At the r2SCAN+rVV10 level, the reaction Et* → CH2=CH2* + H* (ligand's decomposition on a metal; following C2H6 → Et* + H) on Ru(0001) surface, no adsorbates or surface termination groups (1.01 nm² cell) shows a transition-state interatomic distance of the C–H bond broken in the reaction of 1.49 Å and a lower bound on the imaginary frequency of the transition state of 900 cm-1.
At the r2SCAN+rVV10 level, the reaction triazole → C2H2N3* + H* (by C-H scission; triazole = 1,2,4-triazole) on bare (110) face of molybdenum (1.12 nm² cell) shows a C–H separation at the saddle point for the bond that breaks of 1.32 Å and a lower bound on the imaginary frequency of the transition state of 165 cm-1.
At the r2SCAN+rVV10 level, the reaction CH3* + H* → CH4(g) (recombinative desorption) at neighbouring atoms of two dimers in one row (Ge-CH3 and Ge-H) on Si(001)-(2×1), bare except at the reaction site (2.36 nm² cell) (remark: the reference surface relaxed to a lower form) shows a TS distance between the C and H atoms that become bonded of 1.49 Å, a transition-state interatomic distance of the Ge–C bond broken in the reaction of 2.20 Å, a transition-state interatomic distance of the Ge–H bond broken in the reaction of 1.84 Å and a lower bound on the imaginary frequency of the transition state of 1298 cm-1.
At the r2SCAN+rVV10 level, the reaction AlMe3 → C3H8Al* + H* (by C-H scission; AlMe3 = trimethylaluminium) on bare Cu(111) (0.88 nm² cell) shows a C–H separation at the saddle point for the bond that breaks of 1.67 Å, a lower bound on the imaginary frequency of the transition state of 1046 cm-1 and a zero-point energy difference between the transition state and the separated reactants of -0.15 eV.
According to r2SCAN+rVV10, the reaction PhPO3H2 → C6H6O3P* + H* (by C-H scission; PhPO3H2 = phenylphosphonic acid) on bare W(110) (1.13 nm² cell) has a C–H separation at the saddle point for the bond that breaks of 1.67 Å and a lower bound on the imaginary frequency of the transition state of 1136 cm-1.
According to r2SCAN+rVV10, the reaction BuNH2 → C4H10N* + H* (by C-H scission, on the surface's metal atoms; BuNH2 = butylamine) on pristine (100) surface of TiN (1.16 nm² cell) has a C–H separation at the saddle point for the bond that breaks of 1.68 Å, a lower bound on the imaginary frequency of the transition state of 911 cm-1 and a zero-point energy difference between the transition state and the separated reactants of -0.13 eV.
At the r2SCAN+rVV10 level, the reaction CH3* + H* → CH4(g) (recombinative desorption) at two neighbouring atoms of a step's edge (C-CH3 and C-H) on otherwise hydrogen-terminated 4H-SiC(0001) surface with steps one bilayer high (2.62 nm² cell) (remark: the saddle covers only part of the step) shows a TS distance between the C and H atoms that become bonded of 1.41 Å, a R(C-C) in the transition-state geometry, bond broken of 4.07 Å, a transition-state interatomic distance of the C–H bond broken in the reaction of 1.32 Å and a lower bound on the imaginary frequency of the transition state of 1527 cm-1.
According to r2SCAN+rVV10, the reaction RuCpEt(CO)2 → C9H9O2Ru* + H* (by C-H scission; RuCpEt(CO)2 = dicarbonyl(cyclopentadienyl)(ethyl)ruthenium) on bare (111) face of platinum (1.07 nm² cell) (remark: its electronic state is in doubt) has a C–H separation at the saddle point for the bond that breaks of 1.48 Å, a lower bound on the imaginary frequency of the transition state of 834 cm-1 and a zero-point energy difference between the transition state and the separated reactants of -0.19 eV.
At the r2SCAN+rVV10 level, the reaction Ru(EtCp)(NC4H4) → C11H12NRu* + H* (by C-H scission; Ru(EtCp)(NC4H4) = (ethylcyclopentadienyl)(pyrrolyl)ruthenium) on bare C54-TiSi2(001) slab (1.57 nm² cell) (remark: the slab has a lower form) shows a C–H separation at the saddle point for the bond that breaks of 1.62 Å, a lower bound on the imaginary frequency of the transition state of 1146 cm-1 and a zero-point energy difference between the transition state and the separated reactants of -0.18 eV.